DFT results

transition-state theory on optB88-vdW//r2SCAN+rVV10 gives MoCl5 adsorbed on a full inhibitor layer of N,N-dimethylaniline (bound by PhNMe2 → C8H10N* + ½ H2; 2.0 per nm²) on W (110), bare (lateral cell area 1.48 nm², under 10 Pa of gas) (remark: not checked against measurements; the adsorbed precursor is ionized, so this holds only at about one per cell; with estimated vibrations) a log10(equilibrium coverage) of the molecularly adsorbed species at 400 °C, as a fraction of sites and with reactions neglected of 0.0.
transition-state theory on HSE06-D3(BJ)//r2SCAN+rVV10 gives RuO4 adsorbed on a full inhibitor layer of butylphosphonic acid (bound by BuPO3H2 + OH* → PC4H10O3* + H2O; 0.7 per nm²) on SiOCH model surface of methylated a-SiO2 (2.8 Si-CH3/nm², 1.4 OH/nm²) (lateral cell area 1.45 nm², under 10 Pa of gas) (remark: not checked against measurements; one patch of a glass that a learned potential made; the slab may have a lower form; with estimated vibrations) a log10(equilibrium coverage) of the molecularly adsorbed species at 250 °C, as a fraction of sites and with reactions neglected of -7.7.
transition-state theory on rev-vdW-DF2//r2SCAN+rVV10 gives butylphosphonic acid adsorbed on amorphous Al2O3 with 7.2 OH per nm² (1.11 nm² cell, gas at 10 Pa) (remark: not checked against measurements; one patch of a glass that a learned potential made; the slab has a lower form) a log10(equilibrium coverage) of the molecularly adsorbed species at 250 °C, as a fraction of sites and with reactions neglected of 0.0.
transition-state theory on HSE06-D3(BJ)//r2SCAN+rVV10 predicts that HfCl4 adsorbed on a full inhibitor layer of acetylacetone (enol) (bound by Hacac + NH2* → C5H7O2* + NH3; 3.4 per nm²) on amorphous Si3N4 film surface with NH2 and NH site densities of 4.3 and 4.3 nm⁻², respectively (lateral cell area 1.16 nm², under 10 Pa of gas) (remark: not checked against measurements; one patch of a glass that a learned potential made; the slab has a lower form; with estimated vibrations) has a log10(equilibrium coverage) of the molecularly adsorbed species at 250 °C, as a fraction of sites and with reactions neglected of -0.5.
transition-state theory on rev-vdW-DF2//r2SCAN+rVV10 gives tricarbonyl(trimethylenemethane)ruthenium adsorbed on a full inhibitor layer of acetic acid (bound by AcOH → C2H3O2* + ½ H2; 7.6 per nm²) on Ru (0001), bare (lateral cell area 1.57 nm², under 10 Pa of gas) (remark: not checked against measurements; with estimated vibrations) a log10(equilibrium coverage) of the molecularly adsorbed species at 250 °C, as a fraction of sites and with reactions neglected of -11.6.
transition-state theory on r2SCAN+rVV10 gives tricarbonyl(trimethylenemethane)ruthenium adsorbed on a full inhibitor layer of 2,2,6,6-tetramethyl-3,5-heptanedione (enol) (bound by Hthd → C11H19O2* + ½ H2; 1.3 per nm²), less one molecule per cell, on Cu (111), bare (lateral cell area 1.48 nm², under 10 Pa of gas) (remark: not checked against measurements; the inhibitors move aside, over an unknown barrier; with estimated vibrations) a log10(equilibrium coverage) of the molecularly adsorbed species at 250 °C, as a fraction of sites and with reactions neglected of -1.0.
transition-state theory on optB88-vdW//r2SCAN+rVV10 gives (2,4-dimethylpentadienyl)(ethylcyclopentadienyl)ruthenium adsorbed on a full inhibitor layer of acetic acid (bound by AcOH → C2H3O2* + ½ H2; 5.6 per nm²), less one molecule per cell, on TiN (100), bare (lateral cell area 1.78 nm², under 10 Pa of gas) (remark: not checked against measurements; with estimated vibrations) a log10(equilibrium coverage) of the molecularly adsorbed species at 250 °C, as a fraction of sites and with reactions neglected of -1.9.